Computed values

Crystal & Space group & Case & observed & Method & Remark & Electron affinity [eV] \\
\hline
AgLaBaTe3 (130) surface & Cmcm & Ag-terminated, with BaTe beneath, from the bulk band edges & - & r²SCAN+rVV10 & - & 3.11 \\
ν-samarium orthoborate (001) surface & - & terminated by 2 O, with Sm beneath, from the bulk band edges & - & HSE06 & 4f levels left out & 0.32 \\
MnRbO2 (010) surface & P-1 & Rb-terminated, with Rb and 3 O beneath, from the bulk band edges & - & r²SCAN+U & - & 0.21 \\
Sr3Co(CN)3 & P63/m & (11-20) surface, ending in N (out of SrN) over Sr (out of SrN), N (out of SrN), C, Sr (out of SrN) and SrCN, from the bulk band edges & - & r²SCAN & - & 1.28 \\
strontium bismuth tantalum oxide (100) surface & Aea2 & terminated by a half layer of O, with SrBi2Ta2O3 beneath, from the bulk band edges & SrBi2Ta2O9 (Cmc21): electron affinity = 3.4 eV (film, XPS) & HSE06 & - & 4.07 \\
TiO2(B) & C2/m & (110) surface, ending in O over O and Ti, from the bulk band edges & TiO2 (phase not stated): electron affinity = 4.8 eV (single crystal, (110) face, derived from measured work function minus bulk Fermi level depth, UPS and conductivity) & HSE06 & - & 4.13 \\
lanthanum aluminium oxide (110) surface & Imma & terminated by a half layer of LaO3, with Al beneath, from the bulk band edges & - & HSE06 & - & 1.74 \\
In3AsSe2S & Pmn21 & (010) surface, ending in In over Se, from the bulk band edges & - & HSE06 & - & 5.34 \\
Ba2HgS3 & Pnma & (101) surface, ending in Ba over S, S and S, from the bulk band edges & - & HSE06 & - & 1.60 \\
Cu2CdSiSeS3 & Cm & (001) surface, ending in half a plane of Cu over 2 S, from the bulk band edges & - & HSE06 & - & 3.59 \\
potassium orthomolybdate (001) surface & C2/m & terminated by 2 O, with KMo beneath, from the bulk band edges & - & r²SCAN & - & 2.49 \\
lithium metagermanate (110) surface & Cmc21 & LiO-terminated, with LiGeO beneath, from the bulk band edges & - & HSE06 & - & 1.92 \\
γ-YPS (010) surface & P21/c & O-terminated, with O and Y beneath, from the bulk band edges & - & HSE06 & - & 1.29 \\
SnMg6O8 (100) surface & Fm-3m & Mg2SnO4-terminated, with O beneath, from the bulk band edges & - & HSE06 & - & 0.94 \\
Ca2O2F2 (110) surface & C2/m & F-terminated, with Ca beneath, from the bulk band edges & - & HSE06 & - & 1.55 \\
barium hydroxide iodide (001) surface & Pnma & I-terminated, with H beneath, from the bulk band edges & - & r²SCAN+rVV10 & - & 1.63 \\
NbMnF6 (110) surface & P-1 & F-terminated, with 2 F beneath, from the bulk band edges & - & r²SCAN+U & - & 4.32 \\
ordered ZnSiSb0.5As1.5 (11-1) surface & C2 & ZnAs-terminated, with SiAs beneath, from the bulk band edges & - & HSE06 & - & 3.82 \\
ErZnAsO & P4/nmm & (102) surface, ending in ZnO over As, from the bulk band edges & - & HSE06 & 4f levels left out & 2.68 \\
Ba3TiS5 & I4/mcm & (110) surface, ending in Ba over 2 S, from the bulk band edges & - & r²SCAN+rVV10 & - & 2.80 \\
ErLaS3 (10-3) surface & P21/m & S-terminated, with Er, ErS, LaS and S beneath, from the bulk band edges & - & HSE06 & 4f levels left out & 4.37 \\
C20H26CoF8N4O10 (001) surface & P-1 & terminated by F (out of CFH), with F (out of FH2), a half layer of H and C2O2 beneath, from the bulk band edges & - & r²SCAN+rVV10 & - & 3.35 \\
thallium monoiodide (111) surface & Cmcm & I-terminated, with Tl beneath, from the bulk band edges & TlI (Cmcm): electron affinity = 3 eV & HSE06 & - & 3.26 \\
In2Se3 & P-3m1 & (10-10) surface, ending in Se (out of InSe) over In (out of InSe) and Se, from the bulk band edges & In2Se3 (α): electron affinity = 3.6 eV (nanostructure, 57 nm thick nanosheet) & HSE06 & - & 5.82 \\